{"formula": "Ni2AsI", "sg": "R3m", "xc": "PET-OMat-S (machine-learned potential)", "volume per atom [Å3/atom]": 21.3}
{"formula": "Hg6S2Se3Te", "sg": "P3m1, No. 156", "xc": "MACE-MPA-0 (machine-learned potential)", "volume per atom [Å3/atom]": 30.8}